Calculated properties

Pd4Cu3Sn (P4/mmm, no. 123); r²SCAN; CIE 1976 lightness: 82; CIELAB a*: 1; b* coordinate in CIELAB colour space: 7; C* value in CIELAB color space: 7
Nb9Mn4Ge (I4/mcm, no. 140); r²SCAN; per-atom electron population of the occupied Nb(4d) states: 4.3; occupied Nb 4d band centre relative to EF: -1.98 eV; per-atom electron population of the occupied Mn(3d) states: 5.6; occupied Mn 3d band centre relative to EF: -2.72 eV; per-atom electron population of the occupied Ge(4s) states: 1.2; occupied Ge 4s band centre relative to EF: -9.57 eV